DFT results

## CoV2O10P2 (010) in P21/c, #14, terminated by O over V, from the bulk band edges
r²SCAN+U results
electron affinity: 6.1 eV

## SnHf3Sr4O12 (001) in P-1, #2, terminated by 2 O over HfSn, from the bulk band edges
r²SCAN results
electron affinity: 1.1 eV